Simulation summary

Crystal & Symmetry & Case & Theory & Remark & Result \\
\hline
SnGe$_{2}$Si$_{13}$ & No. 111 & - & DFT-PBEsol & doubtful: the gap is so narrow that the bands may be inverted & hole effective mass (harmonic mean over directions) 0.186 m_e \\
Mo2CoAl3 & R-3m & - & DFT-r2SCAN & - & mass per unit volume 6.726 g/cc; mean distance to the closest neighbouring atom 2.474 Å; a-axis lattice constant 5.012 Å; length of lattice vector c 11.30 Å; average nearest-neighbor distance at the 16-coordinate Mo site 2.894 Å \\
AuAsSe & No. 11 & - & optB88-vdW & - & average DOS within approximately ±0.2 eV of the Fermi level 0.460 states/eV per atom \\
Sc$_{2}$MgSiO$_{6}$ & No. 148 & - & MACE-MPA-0 (machine-learned potential) & without LO-TO splitting & maximum zone-center phonon frequency (no LO-TO splitting) 707 cm^-1 \\
GeTi$_{2}$C$_{2}$Sn & No. 119 & lattice fixed to that of GeSi$_{2}$C$_{2}$Sn & PBEsol+DMFT & - & maximum long-time d-shell magnetic moment in the paramagnetic phase 0.090 Bohr magnetons; maximum equal-time d-shell moment 1.525 Bohr magnetons; mass enhancement factor 1.100 \\
tetragonal cesium superoxide & - & (001) in-plane biaxial strain of +1.2% & WC & doubtful: the average over energy may be far from the value at the Fermi level itself, and can even change the other way & average DOS within approximately ±0.2 eV of the Fermi level 2.289 states/eV per atom \\
In3GaPAs3 & P3m1 & -1.5% biaxial strain in the (0001) plane & MACE-MPA-0+D3(BJ) (machine-learned potential) & - & cell volume per atom 26.0 A^3/atom \\
Si$_{2}$CSn & No. 40 & - & MACE-MPA-0 (machine-learned potential) & - & cell volume per atom 17.5 A^3/atom \\
CdPbSTe & No. 160 & (0001) in-plane biaxial strain of -3% & LAK & - & theoretical direct band gap 1.024 eV \\
HfS$_{2}$Br$_{2}$ & No. 12 & (001) in-plane biaxial strain of +3% & rev-vdW-DF2 & - & cell volume per atom 27.2 A^3/atom \\
Co$_{2}$Pt$_{2}$GeSi$_{3}$ & No. 6 & [001]–[010] shear strain: +1.8% & DFT-r2SCAN & - & mean distance to the closest neighbouring atom 2.319 Å; shortest Si nearest-neighbour distance 2.260 Å; first-shell Si bond distance (max.) 2.788 Å \\
Mg3SnSi2O8 & C2/m & -1% biaxial strain in the (100) plane & DFT-HSE06 & - & cell volume per atom 12.0 A^3/atom \\